According to r2SCAN, tetragonal Re2RuO6 [P4_2/mnm, #136] has a maximum on-site magnetic moment of 0.40 μB, a volume magnetization μ0M of 0.00 T, a modulus of the electron spin polarization P(EF) of 0.00 % and a ferromagnetic stabilization energy relative to the lowest competing magnetic order of -16 meV per magnetic atom.